DFT results

Sc$_2$AlSi$_2$ (space group P4/mbm, tetragonal), neutral missing Si atom (V$_\text{Si}$), 30-atom host supercell, chemical potentials taken from the elemental phases | r²SCAN | formation energy 2.00 eV
AuCuIn$_4$ (space group P4/mmm, tetragonal), neutral missing Cu atom (V$_\text{Cu}$), 24-atom host supercell, chemical potentials taken from the elemental phases | HSE (remark: doubtful: it includes the strain energy of another functional's geometry) | formation energy 0.65 eV
Sr$_2$Bi$_2$O$_5$ (space group P2$_1$/c, monoclinic), neutral antisite Bi on the Sr sublattice (Bi$_\text{Sr}$), 36-atom host supercell, chemical potentials taken from the elemental phases | r2SCAN+D3(BJ) (remark: doubtful: it includes the strain energy of another functional's geometry) | formation energy 6.01 eV
TaNbN (space group P$\bar{3}$m1, trigonal), neutral H in an interstitial position (H$_\text{i}$), 24-atom host supercell, chemical potentials taken from the elemental phases | OFR2 (remark: doubtful: it includes the strain energy of another functional's geometry) | formation energy 0.10 eV
hcp Mg (space group P6$_3$/mmc, hexagonal), neutral vacancy (V$_\text{Mg}$), 36-atom host supercell, chemical potentials taken from the elemental phases | r²SCAN (remark: doubtful) | formation energy 0.98 eV; vs experiment: Mg (hcp, P63/mmc): vacancy formation energy = 0.79 eV
CaPt$_2$AlGe (space group P4/nmm, tetragonal), neutral antisite Ca on the Al sublattice (Ca$_\text{Al}$), 30-atom host supercell, chemical potentials taken from the elemental phases | PET-OMAD-S (machine-learned potential) | formation energy 1.42 eV
MnS$_2$ (space group Pm, monoclinic), neutral Cu in an interstitial position (Cu$_\text{i}$), 24-atom supercell, Mn-rich conditions | r2SCAN+rVV10 (remark: doubtful: it includes the strain energy of another functional's geometry) | formation energy -0.25 eV
ZnIn2 (space group Fm-3m), neutral Zn-on-In antisite, 24-atom cell, Zn-rich | HSE (remark: doubtful: it includes the strain energy of another functional's geometry) | formation energy 0.21 eV
BiFeAl2O6 (space group R3), neutral O vacancy (4-fold site), 40-atom cell, from the pure elements | GGA-PBEsol (remark: not the ground state) | formation energy 3.23 eV
Y$_4$SnC$_2$Bi (space group P$\bar{6}$m2, hexagonal), neutral missing Y atom (V$_\text{Y}$) (site 1 of 2), 32-atom host supercell, chemical potentials taken from the elemental phases | HSE (remark: doubtful: it includes the strain energy of another functional's geometry) | formation energy 5.04 eV
Hf$_2$CoAl$_3$ (space group P6$_3$/mmc, hexagonal), neutral B in an interstitial position (B$_\text{i}$), 36-atom host supercell, chemical potentials taken from the elemental phases | HSE (remark: doubtful: it includes the strain energy of another functional's geometry) | formation energy 1.59 eV
CaRh3GaGe (space group P-6m2), neutral Ga-on-Ge antisite, 36-atom cell, from the pure elements | BLYP (remark: doubtful: it includes the strain energy of another functional's geometry) | formation energy -0.02 eV